Simulation summary

When the reaction Mo(PhMe)2(g) + 3 (CH3)3CNH2(g) → Mo(s) + 3 CH3C(CH2)CH3(g) + 3 CH3CN(g) + 4 C2H4(g) is calculated with rev-vdW-DF2 (remark: this method missed its lab check, putting depositions too far uphill), the reaction energy without zero-point or thermal corrections is 6.60 eV, the ΔG at 200 °C with each gas at 1 bar is 0.74 eV, the ΔG at 300 °C with each gas at 1 bar is -0.34 eV and the ΔG at 400 °C with each gas at 1 bar is -1.41 eV.
We ran PBEsol on rescaled r²SCAN geometries on an added nitrogen atom in amorphous Ta36Si14N50 (in one cell, at the highest saddle of the easiest endless path, with nearby atoms Ta 1.89, Ta 1.99, Ta 2.23 Å away, without zero-point energy) (remark: not checked against measurements; a saddle's energy may be too low, if the glass itself settled; exchange with the host's own atoms wasn't searched, and may be easier; for H in metallic glasses such barriers are mostly above the measured ones; a learned potential made the glass) and found that its Ea,perm (per atom, vs. N2 gas) is 1.18 eV.
When the gas-phase dissociation SiF3(NHMe)⁺ → SiF2(NHMe)⁺ + F is calculated with ωB97M-V//ωB97X-D3(BJ) (remark: not checked against measurements), the dissociation energy D_0 is 4.59 eV.
We ran PBEsol ΔSCF on r²SCAN geometries on substitutional Re on the Si site in beta-Si3N4 (charge -1, atom: N with 2 Si at 1.68 to 1.69 Å and 1 Re at 1.90 Å, 1.9 Å from the defect) (remark: such values missed their lab check) and found that its N 1s binding energy shift with respect to the corresponding site in the pristine bulk is -0.82 eV and its N 1s BE shift referenced to the mean over N sites in the pristine host is -1.11 eV.
We ran scalar-relativistic Hartree-Fock on the Sc + Pb system (two neutral atoms in free space) (lowest electronic state found, spin-unrestricted) (remark: unlike r2SCAN's) and found that its number of unpaired electrons (nα − nβ) at r = 0.4 Å is 3, its number of unpaired electrons (nα − nβ) at r = 0.5 Å is 3, its number of unpaired electrons (nα − nβ) at r = 0.6 Å is 3, its number of unpaired electrons (nα − nβ) at r = 1.2 Å is 3, its number of unpaired electrons (nα − nβ) at r = 1.3 Å is 3 and its number of unpaired electrons (nα − nβ) at r = 1.4 Å is 3.
When O in place of one Si atom 2.3 Å below the Mo/Si-terminated tetragonal MoSi2(110) surface is calculated with BEEF-vdW on rescaled rev-vdW-DF2 geometries (remark: the same calculation in rev-vdW-DF2 missed its lab check on pure metals), the substitution energy of O for Si (O referenced to gas-phase H2O minus H2, Si to solid Si) is 3.58 eV and the segregation energy relative to the equivalent site 4.5 Å below the surface (negative if this site is favored) is -0.23 eV.
When an inhibitor layer of ethanol (bound by EtOH → C2H5O* + ½ H2) on bare Pt(111) slab (1.67 nm² cell) is calculated with r²SCAN+rVV10 (remark: this method missed its lab check on layers' densities and losses), the number of molecules per unit area at saturation (until sites run out or further molecules gain over 0.5 eV less than the first) is 4.2 molecules per nm².
When InGaZnO4 (R3m) with Sc on 25% of the Ga sites (3.1×10²¹ cm⁻³) (crystal with Ga and Zn in separate layers, periodic array of neutral dopants, at the undoped r2SCAN lattice, no spin-orbit coupling) is calculated with HSE06 on r²SCAN geometries (remark: not checked against measurements), the cell volume times rms matrix element of the dopant potential between conduction states separated by 1.12 Å⁻¹ and lying 2.69 eV from the band edge is 56 eV Å³.
When an O atom (of a hydroxyl; neighbours Zn at 2.21 Å (which has 4 O), In at 2.26 Å (6 O), In at 2.43 Å (6 O); H at 0.973 Å; 0.97 Å from the defect) at interstitial H (charge +1; as a hydroxyl; nearest metals Zn at 2.6 Å, In at 2.6 Å, In at 2.7 Å, Ga at 3.3 Å and Ga at 3.6 Å) in low-density a-InGaZnO4 model with ρ = 4.75 g·cm⁻³ is calculated with HSE06 ΔSCF on r²SCAN geometries (remark: a learned potential made the glass; includes a lasting rearrangement of the glass; without the cell's charged background, about 0.2 eV higher per unit of positive charge), the XPS chemical shift ΔEb of the O 1s level relative to its mean in the defect-free film is 1.61 eV.
When polar orthorhombic (Pca21) Hf0.5Zr0.5O2 with Ti on 6.25% of the cation sites ((001) film at +1% biaxial strain, one quasi-random Hf15Zr15Ti2O64 cell) is calculated with DFT-LDA (remark: not checked against measurements), the average low-frequency dielectric constant at constant strain is 26.1, the out-of-plane static relative permittivity of the film, strain-clamped is 26.2, the mean optical dielectric constant is 5.47, the static relative permittivity εr along the long axis a at constant strain is 22.5, the static dielectric constant along b at fixed strain is 29.5 and the clamped static relative permittivity along the polar axis c is 26.2.
We ran DFT (PBEsol) on the band of the symmetric C-H stretch of CH3 bonded to C (4 modes per cell) at the reacting site after the step Hf(NEtMe)4 → Hf(NEtMe)3* + NEtMe* on p(2×2) buckled-dimer reconstruction of clean Si(100) (1.2 nm² cell) (remark: not checked against measurements; the product may have lower forms; rough, from few k-points) and found that its IR intensity per cell summed over both in-plane directions is 71 km/mol.
When gaseous CuCp(NMe3) (name: (cyclopentadienyl)(trimethylamine)copper) is calculated with ωB97M-V//ωB97X-D3(BJ) (remark: the ion is at best metastable), the Cu 4s AO contribution to the excess-electron MO (fragmented anion) is 89 %, the contribution from outside the free atoms' occupied shells to the added electron's orbital in the fragmented anion is 7 % and the RMS radius of the excess-electron orbital in the fragmented anion is 2.2 Å.
We ran r²SCAN ΔSCF on r²SCAN+rVV10 geometries on a C atom (in C4H9S; bonded to 2 H and 2 C; one of 2 alike) of reacted BuSH (split into C4H9S (on Ru) and H (on Ru)) on Ru(0001) (clean surface) (coverage 0.99 per nm²) (remark: not checked against measurements; other products may be lower) and found that its core-level C 1s binding-energy shift (relative to C bonded to 2 H and 2 C in gaseous BuSH, 1.52 and 1.53 Å from its heavy neighbours, after adding the adsorbate-free surface's work function) is -1.14 eV, its initial-state part of the C 1s shift (relative to C bonded to 2 H and 2 C in gaseous BuSH, 1.52 and 1.53 Å from its heavy neighbours, after adding the adsorbate-free surface's work function) is 1.15 eV and its final-state (screening) part of the C 1s shift (relative to C bonded to 2 H and 2 C in gaseous BuSH, 1.52 and 1.53 Å from its heavy neighbours, after adding the adsorbate-free surface's work function) is -2.29 eV.
When the gas-phase dissociative electron attachment e⁻ + TeCl(OiPr) → Te(OiPr)⁻ + Cl is calculated with PBE0-D3(BJ)//ωB97X-D3(BJ) (remark: not checked against measurements), the thermochemical onset at 0 K is 0.94 eV.
When the exchange of a solute Sb atom with a neighboring Ta vacancy in cubic Ta (Im-3m) (2.86 Å jump with fractional vector 0.5, 0.5, 0.5) is calculated with PBEsol + a wind-force scattering model (remark: the same calculation in r2SCAN missed its lab check; its sign is often wrong in transition metals), the K (= Z*w·ρ, j ∥ jump direction, negative along the electron flow) is 113 μΩ cm.
We ran DFT (PBEsol) on Gd-doped wurtzite Al0.75Sc0.25N with Gd on 12.5% of cation sites (stress-free, one quasi-random Al30Sc12Gd6N48 cell) and found that its open-circuit longitudinal sound velocity along the c axis is 7.52 km s⁻¹.
When interstitial H in amorphous In-Ga-Zn-O with an In:Ga:Zn atomic ratio of 1:2:1 (171-atom sample no. 4) is calculated with HISS (remark: a learned potential made the glass; not checked against measurements), the energy below the CB edge at which the formation energies of the most stable +1 site and the most stable -1 site cross (hydride only for charge -1) is -0.48 eV and the (+1/-1) charge transition level below the conduction band minimum, between the most stable site of each charge state is -0.33 eV.
When a C atom (bonded to 3 H and O) of intact adsorbed SiMe3(OMe) on Al2O3 (amorphous, 7.2 surface OH per nm²) (coverage 0.90 per nm²) is calculated with PBEsol ΔSCF on r²SCAN+rVV10 geometries (remark: not checked against measurements; one small patch, and a learned potential made the glass; the surface is metastable, as it has a lower form), the core-level C 1s binding-energy shift (relative to C bonded to 3 H and O in gaseous SiMe3(OMe)) is -0.06 eV.
When the etch step Cl2(g) → Cl (on a further Ge) + Cl (on a further Si), with the surface's Si-Ge parted (the first reaction of Cl2 near the Si-Ge dimer bond of (*Ge)2(*GeH)SiH) on Si0.5Ge0.5(100)-(2×1), with one H on each dimer atom (at a site where one Ge atom starts bonded to H at 1.54, Si at 2.40, Si at 2.41, Si at 2.44 Å, 1.22 nm² cell) is calculated with r²SCAN+rVV10 (remark: one random arrangement of the alloy), the ZPE correction to the activation energy from the adsorbed state is 0.00 eV, the zero-point vibrational energy correction to the TS energy, with separated reactants as the zero of energy is 0.01 eV, the zero-point energy correction to the pre-reaction adsorption energy is 0.02 eV and the ΔE_ZPE for the reaction, from isolated reactants to product is 0.03 eV.
We ran r²SCAN+rVV10 on adsorbed GeH4 on a dried amorphous SiO2 surface having strained, exposed Si atoms and 1.4 free OH groups per nm² (coverage 0.69 per nm², intact) (remark: one small patch, and a learned potential made the glass; the surface is metastable, as it has a lower form) and found that its minimum non-bonding H···H separation, adsorbate to surface is 1.94 Å and its largest-magnitude change in Ge-H bond length on adsorption (signed) is 0.013 Å.
We ran ωB97M-V//ωB97X-D3(BJ) on gaseous SbH(NCO) (name: hydrido(isocyanato)antimony) (remark: not checked against measurements) and found that its adiabatic electron affinity (EA_a) is 1.79 eV.
When an isolated slab with 6 metal-atom layers built from bulk P21/c HfO2 in the (100) orientation (with 2 H2O taken up on each face per 27 Å² cell) is calculated with r²SCAN+rVV10 (remark: not checked against measurements), the mean cation–O bond length for 4-coordinate O at the surface is 2.18 Å, the average Bader charge on surface O atoms bonded to 4 cations is -1.35 e, the mean cation–OH bond distance for 1-fold coordinated OH at the surface is 2.05 Å, the mean net Bader charge of OH attached to 1 cation at the surface is -0.65 e, the ⟨dM–OH⟩ for surface μ_2-OH is 2.11 Å and the avg. OH Bader charge (at the surface, bound to 2 cations) is -0.67 e.
We ran DFT (PBEsol) on hexagonal CaAgBi (P6_3/mmc) (r2SCAN structure) (remark: without dispersion, so weakly bound layers or chains may lie too far apart; its Fermi surface is small, so slight doping could change this greatly) and found that its ballistic conductance per unit area across the (0001) plane is 0.0263 ×10¹⁵ S/m², its ballistic conductance per unit area across the (10-10) plane is 0.0578 ×10¹⁵ S/m², its ballistic conductance per unit area across the (11-20) plane is 0.0590 ×10¹⁵ S/m² and its ballistic conductance per unit area across the (10-11) plane is 0.0531 ×10¹⁵ S/m².
We ran r²SCAN-D4/SMD//B3LYP-D4 with 12 explicit outer waters on the aqueous equilibrium [Al(C2H7O7P2)(H2O)4]²⁺ + H2O ⇌ [Al(C2H6O7P2)(H2O)5]⁺ + H⁺ (ligand, in any protonation state: 1-hydroxyethane-1,1-diphosphonate) (remark: the same calculation in ωB97M-V/SMD missed its lab check; the method's mean absolute error on like measurements is 2.6 log units) and found that its −log Ka at 25 °C is -0.3.
We ran ωB97M-V//PBE0-D3(BJ) on the gas-phase reaction Al(iPr-amd)(C2H5)2 → Al(iPr-amd) + CH3CH2CH2CH3 (iPr-amd: N,N'-diisopropylacetamidinate) (remark: not checked against measurements) and found that its heat of reaction, ΔH, at 298 K is 157.4 kJ mol⁻¹.
We ran B2GP-PLYP-D3(BJ)//ωB97X-D3(BJ) on the gas-phase dissociative ionization e⁻ + C6H5Cl → C6H4Cl⁺ (SMILES Clc1[c]cccc1) + H + 2 e⁻ (parent molecule: chlorobenzene) (remark: this method's mean absolute error is over its lab check's limit) and found that its thermochemical onset at 0 K is 13.47 eV.
We ran RPBE on F atom adsorbed on the clean Ir(111) surface (coverage 0.98 per nm²) and found that its length of the shortest adsorbate-to-surface F-Ir bond is 1.98 Å.
When an O atom (bonded to 2 In, 1 Ga and 1 Zn; 3.57 Å from the defect) at interstitial H (charge +1; as a hydroxyl; nearest metals Zn at 2.4 Å, In at 2.5 Å, Ga at 2.5 Å, Ga at 2.5 Å and Zn at 2.6 Å) in amorphous phase of In-Ga-Zn-O with 2:1:2 cation stoichiometry is calculated with LAK on r²SCAN geometries (remark: such values missed their lab check; a learned potential made the glass; the sign means little, as η is near 1), the nuclear quadrupole coupling constant C_Q of ¹⁷O is 2.12 MHz.
When the gas-phase DEA reaction Si(O)H2 + e⁻ → SiH2⁻ + O is calculated with PBE0-D3(BJ)//ωB97X-D3(BJ) (remark: not checked against measurements), the thermochemical onset at 0 K is 4.91 eV.
When substitutional F on the O site neighboring substitutional C on the O site in monoclinic Ga2O3 (charge 0, spin 1/2, on the O site with 3 Ga at a mean 1.91 Å and the O site with 3 Ga at a mean 1.87 Å, about C1 symmetry, nucleus: Ga with 1 C at 1.87 Å and 3 O at 1.87 to 1.90 Å, 1.87 Å from the atom with the most spin) is calculated with HSE06 hybrid DFT (remark: this charge is never the stable one), the ⁶⁹Ga quadrupole coupling constant is -43.2 MHz, the asymmetry parameter η is 0.35, the spin density integrated over the atom's Voronoi cell is 0.013 electrons, the net s-electron spin within the atom's projector augmented-wave sphere is -0.009 electrons, the local p-channel spin population (PAW-sphere projection) is -0.002 electrons and the atomic d spin population ρd (PAW sphere) is 0.015 electrons.
When tetragonal Hf0.5Zr0.5O2:Sc,W (P42/nmc, 6.25% Sc and 3.12% W relative to all cations) (stress-free, one quasi-random Zr15Hf14Sc2WO64 cell) is calculated with DFT (PBEsol) (remark: not checked against measurements), the mean optical dielectric constant is 5.42.
We ran optB88-vdW//rev-vdW-DF2 on an adlayer of dmbd on Al-terminated RuAl(100) (1.61 nm² cell, dmbd: 2,3-dimethylbutadiene) (remark: not checked against measurements; a forced packing, past saturation) and found that its mean adsorption energy per adsorbate at 3.7 per nm² (negative values mean binding) is -1.04 eV and its mean adsorption energy per adsorbate at 4.3 per nm² (negative values mean binding) is -0.64 eV.